According to GLLB-SC, CsO2Cl (#63) ((100) in-plane biaxial strain of -1.5%) (remark: doubtful: the differences between the cells may be largely numerical noise or rounding) has a m_h* (harmonic average over directions) of 3.051 mₑ.
At the PET-OMat-S+D3(BJ) (machine-learned potential) level, Sb2TeSeS (#12) shows a G_Hill of 15.99 GPa, a modulus of elasticity (Hill average) of 40.87 GPa, a Hill-averaged Poisson ratio of 0.278, a polycrystalline longitudinal elastic wave velocity v_l of 2.984 km s⁻¹, a v_t (polycrystal) of 1.655 km s⁻¹ and a Θ_D (elastic) of 182.0 K.